With r2SCAN+rVV10, we obtain for the reaction MoF6 → MoF5* + F* at a full inhibitor layer of acetic acid (bound by AcOH → C2H3O2* + ½ H2; 7.4 per nm²), less one molecule per cell, on clean W(110) surface (supercell area of 1.48 nm²) a d(Mo–F) of the reacting pair at the TS of 2.00 Å and a d(F–W) of the reacting pair at the TS of 2.65 Å.
With r2SCAN+rVV10, we obtain for the reaction MoOF4 → MoOF3* + F* at a full inhibitor layer of aniline (bound by aniline → C6H6N* + ½ H2; 4.5 per nm²) on clean TiN(100) surface (supercell area of 1.78 nm²) (remark: the inhibitors move aside, over an unknown barrier) a d(Mo–F) of the reacting pair at the TS of 2.56 Å, a d(Mo–Ti) of the reacting pair at the TS of 3.21 Å and a d(F–Ti) of the reacting pair at the TS of 2.00 Å.
Calculations on the reaction MoOF4 → MoOF3* + F* at a full inhibitor layer of bis(dimethylamino)dimethylsilane (bound by SiMe2(NMe2)2 → SiC6H17N2* + ½ H2; 2.0 per nm²), less one molecule per cell, on clean Mo(110) surface (supercell area of 1.54 nm²) with r2SCAN+rVV10 yield a transition-state Mo-F distance of the reacting pairs, shorter of the two of 2.16 Å, a longer of the two reacting Mo-F distances at the TS of 2.28 Å and a r‡(Mo–Mo) of the reacting pair of 2.50 Å.